Simulation summary

TmBi2Se4Br [P4/mmm] | r2SCAN | net moment 0.2 μB per atom
L12 FePd3, biaxially strained by +4.5% in the (110) plane, cell otherwise fixed | HSE06 | net moment 1.1 μB per atom [experimental value: unstrained FePd3 (Cu3Au type, Pm-3m): saturation moment per atom 1.1 μB (polycrystal, atomically ordered, extrapolated to 0 K, magnetisation)]
WMn2Ga [Fm-3m] | PBEsol | net moment 0.2 μB per atom
NiGaO3 [P6_3/mmc], (11-20) in-plane biaxial strain of -0.5% | HSE06 | net moment 0.2 μB per atom
Mn2AlB2 MAB phase [Cmmm] | LDA | net moment 0.1 μB per atom
Mg2Sc2MoWO8 [C2/m] | HSE06 (remark: not the ground state; doubtful: a reported test of magnetic order or of stability may not show what is said of it) | net moment 0.0 μB per atom
NbMoSe3Te [P3m1] | TM (remark: doubtful: a missing or small moment may come from starting with too little spin, or none) | net moment 0.0 μB per atom
MgTi2Cu3 [P4/mmm] | PBEsol | net moment 0.2 μB per atom
zincblende MnTe, fixed MgTe cell | optB88-vdW | net moment 2.5 μB per atom
MnNi7 [Fm-3m], (001) in-plane biaxial strain of -0.75% | r2SCAN+rVV10 | net moment 1.0 μB per atom
Ag2Pd2Ni [P2/m] | LDA | net moment 0.1 μB per atom
AgMnO2 [P2/c] | HSE06 | net moment 0.1 μB per atom
GdTeSe2O [P4/nmm], +1.2% shear strain between [100] and [001] | PBEsol | net moment 1.4 μB per atom
CrRh3 [Pm-3m] | WC | net moment 0.3 μB per atom
ZrMnAu4 [C2/m] | r2SCAN | net moment 0.7 μB per atom
NiCo4 [I4/m] | r2SCAN | net moment 1.6 μB per atom
Hf2CrMn3 [R-3m], +1.5% axial strain along [1-100] at fixed cross-section | r2SCAN (remark: doubtful) | net moment 0.6 μB per atom
LaEuPd6Au4 [Immm] | HISS | net moment 0.6 μB per atom
NbCo2Pt [Fm-3m] | optB88-vdW | net moment 0.1 μB per atom
Fe2Si [P-3m1], (0001) in-plane biaxial strain of +0.5% | TM | net moment 0.7 μB per atom
BaLaFeO4 [I4mm] | optB88-vdW (remark: doubtful: the result may owe much to the strain of another method's geometry) | net moment 0.5 μB per atom
CuSiO3 [R-3] | WC | net moment 0.2 μB per atom
HfVS4 [P2/m] | LDA | net moment 0.2 μB per atom
CsOsF6 [R-3m], +3.6% shear strain between [1-100] and [11-20] | PBEsol | net moment 0.4 μB per atom
CuSiS3 [C2/m] | rVV10 | net moment 0.1 μB per atom
Co4PdPt3 [I4/mmm] | HSE06 (remark: doubtful: it relaxed to a cell whose proportions differ from the given one's by over 8%) | net moment 1.3 μB per atom
YScCuNi [F-43m], fixed YScIrNi cell | HSE06 | net moment 0.0 μB per atom
MnAl3 [Pm-3m], at 12 GPa | PBEsol | net moment 0.4 μB per atom
MnFeZn4 [P4/mmm], +1.6% uniaxial strain along [100] | PBEsol | net moment 0.8 μB per atom
CoCu4Sn [F-43m] | HSEsol (remark: not the ground state; doubtful) | net moment 0.3 μB per atom
V3S2Se3Te [Cm] | r2SCAN+D3(BJ) | net moment 0.3 μB per atom
KBaTi2O6 [Fm-3m] | r2SCAN (remark: doubtful) | net moment 0.1 μB per atom